Simulation summary

thermal ALD of Mo on Mo(110) from MoO2(acac)2, then chd, doses: 10 Pa for 2 s then 100 Pa for 10 s, with 5 s purges, acac: acetylacetonate, chd: 1,3-cyclohexadiene by a mean-field microkinetic model on r2SCAN+rVV10//rev-vdW-DF2 (worse than guessing on published processes) (remark: this model missed its lab check; the model has no sink for the precursor's carbon, so any that stays limits growth; no growth of Mo, with solid C favoured; that may be false, as this functional puts deposition too far uphill) => net areal density of Mo atoms added per cycle at 100 °C 0.00 atoms/nm², net areal density of Mo atoms added per cycle at 200 °C 0.00 atoms/nm², net areal density of Mo atoms added per cycle at 300 °C 0.00 atoms/nm², net areal density of Mo atoms added per cycle at 400 °C 0.00 atoms/nm²